* Cs2AgInBr3Cl3 [Cmcm]: r²SCAN electron effective mass 0.29 electron masses
* tetragonal CdZnS₂ [P4̄m2, no. 115], biaxial ε∥ = +0.75%, (001) plane: GGA-PBEsol lowest optical phonon at the zone centre (negative if imaginary) 70.13 cm⁻¹, mean electronic relative permittivity 6.269, long-wavelength refractive index (mean over directions) 2.504